Calculated properties

With HSE06 ΔSCF on r2SCAN+rVV10 geometries, we obtain for an Al atom (bonded to C, and to 2 O of the surface) of intact adsorbed AlMe on hydroxylated α-Al2O3(0001), with 15.3 bridging OH per nm² (coverage 0.73 per nm²) (remark: its lab check passed, but had no case like this; its calibration, in a metal, may not carry over; at best metastable, as a reacted form is lower; a bond of the surface opens) an Al 2p3/2 core-level binding energy (CLBE, from the surface's pre-adsorption vacuum level, aligned to one measured peak) of 75.98 eV.
With PBEsol ΔSCF on r2SCAN+rVV10 geometries, we obtain for a surface Al atom (bonded to 3 N, and to Cl of the adsorbate; level with the adsorbate-free surface's top heavy atom) beside intact adsorbed MoO2Cl2 on clean AlN(10-10) surface (adsorbate coverage of 1.08 per nm²) (remark: its lab check passed, but had no case like this; partly dissociated, with a bond stretched by over 18%; its calibration, in a metal, may not carry over; at best metastable, as a reacted form is lower) an Al 2p3/2 core-level binding energy (CLBE, from the surface's pre-adsorption vacuum level, aligned to one measured peak) of 78.66 eV.
With r2SCAN ΔSCF on r2SCAN+rVV10 geometries, we obtain for a surface Al atom (bonded to 6 Ru and 3 Al, and to 2 C of the adsorbate; 0.1 Å below the adsorbate-free surface's top heavy atom) beside intact adsorbed (benzene)(1,3-cyclohexadiene)ruthenium on clean RuAl(110) surface (adsorbate coverage of 1.00 per nm²) (remark: its lab check passed, but had no case like this; partly dissociated, with a bond stretched by over 18%; its calibration, in a metal, may not carry over; at best metastable, as a reacted form is lower) a BE(Al 2p3/2) relative to the Fermi edge with single-line experimental calibration of 72.14 eV.
With r2SCAN ΔSCF on r2SCAN+rVV10 geometries, we obtain for a surface Al atom (bonded to 6 Ni and 2 Al, and to F of the adsorbate; 0.1 Å above the adsorbate-free surface's top heavy atom) beside reacted CF2 (split into CF (on Al and Ni) and F (on Al)) on clean NiAl(110) surface (adsorbate coverage of 1.08 per nm²) (remark: its lab check passed, but had no case like this; its calibration, in a metal, may not carry over; other products may be lower) a BE(Al 2p3/2) relative to the Fermi edge with single-line experimental calibration of 72.92 eV.